Compound	Symmetry	Functional	Result
monoclinic Zr6C2NSe3	C2/m, no. 12	r2SCAN	avg. Bader vol. (Zr) 13.3 Å^3; avg. Bader vol. (C) 15.2 Å^3; avg. Bader vol. (N) 13.6 Å^3; avg. Bader vol. (Se) 24.6 Å^3
orthorhombic FrRb2As	Cmcm, no. 63	r2SCAN+rVV10	avg. Bader vol. (Fr) 58.1 Å^3; avg. Bader vol. (Rb) 35.6 Å^3; avg. Bader vol. (As) 61.3 Å^3
monoclinic ordered AlSeBr0.5Cl0.5	Cm, no. 8	r2SCAN+rVV10	avg. Bader vol. (Al) 5.8 Å^3; avg. Bader vol. (Se) 38.4 Å^3; avg. Bader vol. (Br) 39.0 Å^3; avg. Bader vol. (Cl) 35.1 Å^3
monoclinic barium carbonate	-	r2SCAN	avg. Bader vol. (Ba) 24.4 Å^3; avg. Bader vol. (C) 3.5 Å^3; avg. Bader vol. (O) 16.7 Å^3
RbLi2Mg2F7	I4/mmm	r2SCAN	avg. Bader vol. (Rb) 20.8 Å^3; avg. Bader vol. (Li) 2.9 Å^3; avg. Bader vol. (Mg) 4.5 Å^3; avg. Bader vol. (F) 14.0 Å^3
orthorhombic manganese tris(metaphosphate) (MnP3O9)	Pccn, no. 56	r2SCAN+U	avg. Bader vol. (Mn) 7.7 Å^3; avg. Bader vol. (P) 2.8 Å^3; avg. Bader vol. (O) 16.1 Å^3
monoclinic CsTl5Br6	C2/m, no. 12	r2SCAN+rVV10	avg. Bader vol. (Cs) 38.6 Å^3; avg. Bader vol. (Tl) 33.6 Å^3; avg. Bader vol. (Br) 40.5 Å^3
tetragonal LiBi	P4/mmm, no. 123	r2SCAN	avg. Bader vol. (Li) 4.3 Å^3; avg. Bader vol. (Bi) 43.5 Å^3
tetragonal Cs2RbScF6	I4/m, no. 87	r2SCAN	avg. Bader vol. (Cs) 36.2 Å^3; avg. Bader vol. (Rb) 24.0 Å^3; avg. Bader vol. (Sc) 8.1 Å^3; avg. Bader vol. (F) 16.8 Å^3
monoclinic Ag2Sn3Se6	C2/m, no. 12	r2SCAN	avg. Bader vol. (Ag) 19.2 Å^3; avg. Bader vol. (Sn) 19.0 Å^3; avg. Bader vol. (Se) 28.8 Å^3
orthorhombic La6Mg5Bi	Cmmm, no. 65	r2SCAN	avg. Bader vol. (La) 31.3 Å^3; avg. Bader vol. (Mg) 29.4 Å^3; avg. Bader vol. (Bi) 44.9 Å^3
hexagonal BaIn3	P63/mmc, no. 194	r2SCAN	avg. Bader vol. (Ba) 30.2 Å^3; avg. Bader vol. (In) 33.0 Å^3
Fe2Sn13	P-1	r2SCAN	avg. Bader vol. (Fe) 14.8 Å^3; avg. Bader vol. (Sn) 28.5 Å^3
Ba5Ga3Al2Sn	P-6m2	r2SCAN	avg. Bader vol. (Ba) 31.8 Å^3; avg. Bader vol. (Ga) 27.0 Å^3; avg. Bader vol. (Al) 27.9 Å^3; avg. Bader vol. (Sn) 63.5 Å^3
CaLaAg3	Cmcm	r2SCAN	avg. Bader vol. (Ca) 16.2 Å^3; avg. Bader vol. (La) 24.2 Å^3; avg. Bader vol. (Ag) 29.3 Å^3
orthorhombic Pd7Pt2Bi2	Imm2, no. 44	r2SCAN	avg. Bader vol. (Pd) 16.3 Å^3; avg. Bader vol. (Pt) 18.1 Å^3; avg. Bader vol. (Bi) 20.1 Å^3